Simulation summary

Compound & Symmetry & System & Theory & Remark & Result \\
\hline
MnFe2Pt & I4/mmm & (100) surface, 7.2 Å film & DFT (PBEsol) & not the ground state & density of states within about 0.2 eV of the Fermi level 1.188 states/eV per atom; spin polarisation near the Fermi level -19.48 %; largest spin moment on one atom 3.888 μB \\
Mg3Rh2Zn4 & C2/m & (100) surface, 8.3 Å film & v2-sregTM & - & density of states within about 0.2 eV of the Fermi level 0.342 states/eV per atom \\
intermetallic TiNi2Cu(110) surface & P4/mmm & 4.3 Å slab & DFT (PBEsol) & - & density of states within about 0.2 eV of the Fermi level 0.567 states/eV per atom \\
AgMnSe2 & P-3m1 & (10-10) surface, 6.5 Å film & DFT (PBEsol) & - & density of states within about 0.2 eV of the Fermi level 0.338 states/eV per atom; spin polarisation near the Fermi level 98.76 %; largest spin moment on one atom 3.772 μB \\
intermetallic W4Mo3(001) surface & C2/m & 5.2 Å slab & r2SCAN meta-GGA & - & density of states within about 0.2 eV of the Fermi level 1.145 states/eV per atom \\
intermetallic YScPd(001) surface & Pnma & 4.2 Å slab & DFT (PBEsol) & - & density of states within about 0.2 eV of the Fermi level 0.804 states/eV per atom \\
intermetallic SrCuSn2 & - & slab cut parallel to the (001) plane, thickness ≈ 9 Å, Pb substituted for the outermost Sn & r2SCAN meta-GGA & - & density of states within about 0.2 eV of the Fermi level 0.419 states/eV per atom \\
intermetallic Ag5Cu2(11-20) surface & R-3m & 7.0 Å slab & r2SCAN meta-GGA & doubtful & density of states within about 0.2 eV of the Fermi level 0.322 states/eV per atom \\
Sc5BiTe4 (scandium bismuth telluride) & Immm & (010) surface, 8.8 Å slab & HSE06 hybrid DFT & - & density of states within about 0.2 eV of the Fermi level 0.445 states/eV per atom \\
Rh5Cu & C2/m & - & r2SCAN+D3(BJ)-ATM & - & density of states within about 0.2 eV of the Fermi level 1.503 states/eV per atom \\
intermetallic TiNiCu2 & - & slab cut parallel to the (001) plane, ~10 Å thick ({001} of the parent tetragonal lattice), outermost Cu replaced by Co & DFT (PBEsol) & - & density of states within about 0.2 eV of the Fermi level 0.681 states/eV per atom \\
intermetallic Ba8ZnGa2(110) surface & C2/m & 16.4 Å slab & DFT (PBEsol) & - & density of states within about 0.2 eV of the Fermi level 1.076 states/eV per atom \\
intermetallic PdAg & P-6m2 & - & HSE06 hybrid DFT & - & density of states within about 0.2 eV of the Fermi level 0.360 states/eV per atom; mean Fermi velocity 7.747 10⁵ m/s \\
Nb4GaGe (niobium gallium germanide) & P4/mcc & (101) surface, 8.0 Å slab & optB88-vdW & - & density of states within about 0.2 eV of the Fermi level 0.880 states/eV per atom \\
Sc2Co2Si (scandium cobalt silicide) & Immm & (100) surface, 3.8 Å slab & r2SCAN meta-GGA & - & density of states within about 0.2 eV of the Fermi level 0.802 states/eV per atom \\
BaPdAlSi2 (barium palladium aluminum silicide) & I-4m2 & (100) surface, 6.4 Å slab & r2SCAN+rVV10 & - & density of states within about 0.2 eV of the Fermi level 0.518 states/eV per atom \\